With PBEsol ΔSCF on r²SCAN+rVV10 geometries, we obtain for a surface Ir atom (bonded to 9 Ir, and to N of the adsorbate; 1.2 Å below the adsorbate-free surface's top heavy atom) beside intact adsorbed NH2 on Ir(111) with one fcc-bound O atom per four top-layer Ir atoms (2×2 periodicity) (surface coverage 0.98 nm⁻²) an Ir 4f7/2 BE (vs. E$_{F}$, one-point calibration to experiment) of 60.55 eV and an Ir 4f7/2 binding energy shift relative to the substrate peak of -0.26 eV.